When Ru1 Ta3 W4 (Pmm2) is calculated with r²SCAN, the formation energy from the elements is 0.07 eV atom⁻¹.